DFT results

crystal, theory, remark, calculated E_g (insulator) [eV]
amorphous HfO₂ gate dielectric on InP, dielectric-dependent PBE0, a learned potential made the glass; this method failed its lab check, 6.233